DFT (PBEsol) run on β-Si₃N₄(0001) (NH₂: 6.0 nm⁻², NH: 6.0 nm⁻²), band of the antisymmetric N-H stretch of weakly hydrogen-bonded NH2 bonded to Si (5 modes per cell) at the reacting site before the step Mo(CO)6 → Mo(CO)5* + CO, 1.5 nm² supercell (remark: not checked against measurements; rough, from few k-points) finished: in-plane IR intensity per cell (x + y) = 180 km/mol